DFT results

Compound; Case; Method; Remark; Result
m-ZrO₂ (100) slab in vacuum (P21/c, 6 cation layers); with 1 HF taken up on each face per 28 Å² cell; r²SCAN+rVV10; not checked against measurements; "mean bond length in cation layer 1 (counted from the surface, mean of both faces) 2.103 Å; mean bond length in cation layer 2 (counted from the surface, mean of both faces) 2.142 Å; mean bond length in cation layer 3 (counted from the surface, mean of both faces) 2.143 Å"
slab model of the orthorhombic Pca21 Hf₀.₅Zr₀.₅O₂ (011) surface (free-standing, 4 cation layers); polar axis c, Hf and Zr in alternate planes, bare; r²SCAN+rVV10; "not checked against measurements; it may have no barrier to the lower form; only metastable"; "mean bond length in cation layer 1 (counted from the polarization's positive face) 2.042 Å; mean bond length in cation layer 2 (counted from the polarization's positive face) 2.116 Å; mean bond length in cation layer 3 (counted from the polarization's positive face) 2.121 Å; mean bond length in cation layer 4 (counted from the polarization's positive face) 2.084 Å"